Task: estimate the r2SCAN+U shifted to the HSE06 gap result for Na2Ti3Cl8 (C2/m).
Answer: refractive index in the long-wavelength limit 1.74, high-frequency dielectric constant 3.02, refractive index n (λ = 589 nm) 1.78, optical birefringence (λ → ∞) 0.055, Δn at 589 nm 0.084 and constringence 19

Task: estimate the r2SCAN+rVV10 shifted to the HSE06 gap result for orthorhombic PtFr2S2 (Immm, No. 71).
Answer: refractive index in the long-wavelength limit 2.37, high-frequency dielectric constant 5.60, refractive index n (λ = 589 nm) 2.53, optical birefringence (λ → ∞) 0.495, Δn at 589 nm 0.658 and direct absorption edge (α = 1 μm⁻¹) 2.72 eV

Q: What does r2SCAN+U+rVV10 shifted to the HSE06 gap give for monoclinic Al2MnI6Br2 (C2/m, No. 12)?
A: The refractive index in the long-wavelength limit is 1.94, the high-frequency dielectric constant is 3.77, the refractive index n (λ = 589 nm) is 2.00, the optical birefringence (λ → ∞) is 0.066, the Δn at 589 nm is 0.076 and the constringence is 23.

Task: estimate the r2SCAN shifted to the HSE06 gap result for rhombohedral RhIn3K3O8 (R-3m, No. 166).
Answer: refractive index in the long-wavelength limit 1.98, high-frequency dielectric constant 3.94, refractive index n (λ = 589 nm) 2.04, optical birefringence (λ → ∞) 0.197, Δn at 589 nm 0.231 and direct absorption edge (α = 1 μm⁻¹) 2.03 eV

Task: estimate the r2SCAN+rVV10 shifted to the HSE06 gap result for tetragonal Na4OAt2 (I4/mmm, No. 139).
Answer: refractive index in the long-wavelength limit 1.92, high-frequency dielectric constant 3.69, refractive index n (λ = 589 nm) 2.00, optical birefringence (λ → ∞) 0.003, Δn at 589 nm 0.004 and constringence 16

Q: What does r2SCAN+rVV10 shifted to the HSE06 gap give for tetragonal Eu2CsCl5 (I4/mcm, No. 140)?
A: The refractive index in the long-wavelength limit is 1.75, the high-frequency dielectric constant is 3.05, the refractive index n (λ = 589 nm) is 1.78, the optical birefringence (λ → ∞) is 0.054, the Δn at 589 nm is 0.068 and the constringence is 25.

Q: What does r2SCAN+rVV10 shifted to the HSE06 gap give for monoclinic Er2LaCs3Se6 (C2/m, No. 12)?
A: The refractive index in the long-wavelength limit is 2.27, the high-frequency dielectric constant is 5.13, the refractive index n (λ = 589 nm) is 2.41, the optical birefringence (λ → ∞) is 0.072, the Δn at 589 nm is 0.100 and the constringence is 11.

Task: estimate the r2SCAN+rVV10 shifted to the HSE06 gap result for monoclinic NH4La(C2O4)(SO4)·H2O (P21/c, No. 14).
Answer: refractive index in the long-wavelength limit 1.63, high-frequency dielectric constant 2.67, refractive index n (λ = 589 nm) 1.65, optical birefringence (λ → ∞) 0.025, Δn at 589 nm 0.026 and constringence 57

Task: estimate the r2SCAN shifted to the HSE06 gap + spin-orbit coupling result for monoclinic Ac2PbBr8 (C2/m, No. 12).
Answer: refractive index in the long-wavelength limit 2.04, high-frequency dielectric constant 4.15, refractive index n (λ = 589 nm) 2.11, optical birefringence (λ → ∞) 0.129, Δn at 589 nm 0.152 and constringence 18

Task: estimate the r2SCAN shifted to the HSE06 gap result for tetragonal ZnCdGe2P4 (I-4, No. 82).
Answer: refractive index in the long-wavelength limit 3.16, high-frequency dielectric constant 9.98, refractive index n (λ = 589 nm) 3.72, optical birefringence (λ → ∞) 0.025, Δn at 589 nm 0.077 and direct absorption edge (α = 1 μm⁻¹) 1.99 eV

Task: estimate the r2SCAN shifted to the HSE06 gap result for trigonal CaTiP2O8 (P-3m1, No. 164).
Answer: refractive index in the long-wavelength limit 1.84, high-frequency dielectric constant 3.40, refractive index n (λ = 589 nm) 1.90, optical birefringence (λ → ∞) 0.026, Δn at 589 nm 0.023 and constringence 21

Task: estimate the r2SCAN+rVV10 shifted to the HSE06 gap result for C6H16Cl2N4O10 (P21/c).
Answer: refractive index in the long-wavelength limit 1.61, high-frequency dielectric constant 2.58, refractive index n (λ = 589 nm) 1.62, optical birefringence (λ → ∞) 0.067, Δn at 589 nm 0.072 and constringence 61